formula, case, functional, scissile Cl–S bond length in the transition structure [Å]
bare (111) surface of cubic bixbyite In2O3, "etch step SOCl2(g) → Cl (on 2 In) + SOCl (on 1 In and 1 O), with the surface's In-O parted (SOCl2 breaking its S-Cl bond), 1.78 nm² cell", r2SCAN+rVV10, 2.47